DFT results

## MgPtNiAl (110) [No. 216], 12.8 Å film
PBEsol results
surface energy: 1.41 J/m²

## Y2ScAlO6 (11-20) [No. 148], 10.9 Å film
MACE-MPA-0 (machine-learned potential) results
surface energy: 1.04 J/m²

## ScZn2 [P63/mmc], (10-10) surface, 4.5 Å film
PBEsol results
surface energy: 1.43 J/m²

## monoclinic ZrO2 [P21/c], (110) surface, 3.6 Å film
optPBE-vdW results
remark: doubtful: it includes the strain energy of another functional's geometry
surface energy: 1.22 J/m²
measured: ZrO2 (monoclinic, P21/c): mean surface energy 1.9 J/m² (surface enthalpy, derived from experimental data)

## Pt4Cu3Al3 (11-20) [No. 156], 6.2 Å film
WC results
remark: doubtful: it includes the strain energy of another functional's geometry
surface energy: 1.68 J/m²

## BaY2O2 (100) [No. 139], 7.9 Å film
SevenNet-0 (machine-learned potential) results
surface energy: 0.41 J/m²

## PdNiGe (10-10) [No. 189], 5.4 Å film
r2SCAN+rVV10 results
remark: doubtful: it includes the strain energy of another functional's geometry
surface energy: 1.90 J/m²

## Au6Ag5Cu (001) [No. 71], 6.1 Å film
HSE06 results
remark: doubtful: it includes the strain energy of another functional's geometry
surface energy: 0.92 J/m²